{"formula": "WRuO4", "sg": "P-421m", "xc": "PET-OMat-S (machine-learned potential)", "remark": "without LO-TO splitting", "ω_max(Γ) [1/cm]": 773}
{"formula": "ordered In0.4Ga0.4Al0.2P", "sg": "R3m", "xc": "PET-OMat-S (machine-learned potential)", "remark": "without LO-TO splitting", "ω_max(Γ) [1/cm]": 436}
{"formula": "WGeSi", "sg": "I4mm", "xc": "SevenNet-l3i5 (machine-learned potential)", "remark": "without LO-TO splitting", "ω_max(Γ) [1/cm]": 411}
{"formula": "WCu5", "sg": "P6322", "xc": "PBE", "remark": "without LO-TO splitting", "ω_max(Γ) [1/cm]": 227}